First-principles data

| formula | space group | case | theory | frequency at 50% cumulative lattice thermal conductivity for 100 nm grains [cm^-1] | frequency at 90% cumulative lattice thermal conductivity for 100 nm grains [cm^-1] |
|---|---|---|---|---|---|
| triclinic V₇S₈ | P1̄ | at 600 K | DFT (r2SCAN) | 83 | 163 |
| trigonal NiPtF₆ | P3̄1c | at 300 K | r2SCAN+U | 70 | 185 |
| MnF3 | C2/c | at 300 K | r2SCAN+U | 85 | 293 |
| triclinic Rh(SO₄)F | P1̄ | at 300 K | DFT (r2SCAN) | 81 | 250 |
| monoclinic AgAuP₃ | C2/m | at 300 K | DFT (r2SCAN) | 84 | 207 |
| Ge2V2O7 | C2/c | at 600 K | r2SCAN+U | 61 | 281 |
| tetragonal ordered MgSn₀.₅Ge₀.₅P₂ | I4̄ | at 300 K | DFT (r2SCAN) | 71 | 175 |
| CoPtRuO6 | P-31c | at 300 K | r2SCAN+U | 88 | 206 |
| trigonal TiAt₂ | P3̄m1 | at 300 K | r2SCAN+rVV10 | 39 | 70 |
| trigonal CaBiSbO₆ | P3̄1c | at 300 K | DFT (r2SCAN) | 81 | 223 |
| trigonal barium zinc niobium oxide | P3̄m1 | at 600 K | DFT (r2SCAN) | 85 | 346 |
| rhombohedral ZnMn₃Cr₈S₁₆ | R3m | at 600 K | DFT (r2SCAN) | 72 | 171 |